formula & system & functional & remark & result \\
\hline
unsupported 8-cation-layer (110) slab cleaved from ferroelectric o-HfO2 (Pca21) & polar axis ∥ c, biaxial strain ε = -3%, uncapped & one-shot HSE06 on r2SCAN+rVV10 orbitals and geometries & not checked against measurements; it may have no barrier to the lower form; only metastable; the k-mesh can miss a band edge & E_vac − E_CBM(bulk) averaged over both faces 0.63 eV \\
unsupported 4-cation-layer (111) slab cleaved from ferroelectric o-ZrO2 (Pca21) & polarization along c, per 46 Å² cell: 4 H2O on each side, 1 H⁺ removed from the positive side and added to the negative side & one-shot HSE06 on r2SCAN+rVV10 orbitals and geometries & not checked against measurements; some molecules are loosely bound and turn easily; sensitive to the arrangement of H; the k-mesh can miss a band edge & electron affinity E_vac − EC (bulk EC, surface with positive bound polarization charge) 1.42 eV; EA (bulk band edge, negative polar face) 0.63 eV \\
a free-standing (010) film of 6 cation layers cut from polar orthorhombic (Pca21) Hf0.5Zr0.5O2 & polar axis c, Hf and Zr in alternate planes, with 2 × (O added as a peroxide) on each face per 27 Å² cell & one-shot HSE06 on r2SCAN+rVV10 orbitals and geometries & not checked against measurements; the k-mesh can miss a band edge & E_vac − E_CBM(bulk) averaged over both faces 4.37 eV \\